rVV10 run on ordered SnS1.5Te0.5 in P-3m1, no. 164, +1% (0001) biaxial strain, out-of-plane dimension fixed finished: frequency of the lowest Γ-point optical mode (negative values denote imaginary frequencies) = 54.05 cm^-1
GGA-PBEsol run on RuSi in P21/c, no. 14 finished: mean atomic volume = 12.8 Å3/atom
GGA-PBEsol run on Lu2O2Te in P-3m1, no. 164, biaxially strained by +0.5% in the (10-10) plane finished: mean atomic volume = 17.5 Å3/atom
HSE run on Ca3Sn2PbTe6 in C2/m, +1% biaxial strain in the (001) plane finished: frequency of the lowest Γ-point optical mode (negative values denote imaginary frequencies) = -46.12 cm^-1
HSE run on BaAl2Sn2 in I4/mmm (remark: doubtful: it relaxed to a cell whose proportions differ from the given one's by over 8%) finished: mean density of states in a window of roughly ±0.2 eV centred on EF = 0.209 states/eV per atom
GGA-PBEsol run on LN-type ZnSnO3 (remark: without LO-TO splitting) finished: highest-frequency Γ mode without LO–TO splitting = 669 cm^-1
GGA-PBEsol run on TaTiW6 in P4/mmm, no. 123 (remark: without LO-TO splitting) finished: highest-frequency Γ mode without LO–TO splitting = 305 cm^-1
HSE run on AsTe2 in C2/m, +4.5% shear strain between [001] and [010] (remark: doubtful: this method may have relaxed the cell to another structure than the given one) finished: E_strain = -0.277 meV/atom, τ = 0.172 GPa